Simulation summary

When an Al–vacancy defect pair (AlGa–VGa) in wurtzite GaN (space group P6₃mc) (charge -1, spin 1, about C1 symmetry, nucleus: N with 3 Ga at 1.92 to 1.93 Å, with the most spin, mean of 2 alike) is calculated with DFT-HSE06, the principal component of A(¹⁴N) with the smallest absolute value is -0.30 MHz, the principal component of A(¹⁴N) with the second-largest magnitude is -0.50 MHz, the A(¹⁴N) principal value (largest in magnitude) is 56.8 MHz and the core-polarization contribution to the ¹⁴N isotropic hyperfine coupling constant is -19.5 MHz.